Computed values

LAK on r2SCAN geometries predicts that an O atom (bonded to 1 In and 3 Zn; 3.24 Å from the defect) at an O vacancy (charge 0; the missing O was bonded to 1 In and 3 Zn; nearest metals In at 1.9 Å, Zn at 2.0 Å, Zn at 2.3 Å, Zn at 2.4 Å and In at 2.9 Å) in amorphous indium zinc oxide with an atomic In:Zn ratio of 1:1 (remark: such values missed their lab check; a learned potential made the glass; it may ionize in a larger cell) has a ¹⁷O C_Q of 2.27 MHz.

LAK on r2SCAN geometries predicts that an O atom (bonded to 1 Ga and 2 Zn; 1.94 Å from the defect) at interstitial H (charge -1; as a hydroxyl; nearest metals Zn at 2.5 Å, Zn at 2.5 Å, Zn at 2.5 Å, Zn at 2.8 Å and Ga at 3.2 Å) in amorphous In-Ga-Zn oxide (In:Ga:Zn = 1:1:4) (remark: such values missed their lab check; a learned potential made the glass; it may ionize in a larger cell; metals trap two of the electrons, and in HSE06 such forms are almost never as stable as charge +1) has a ¹⁷O C_Q of 2.87 MHz.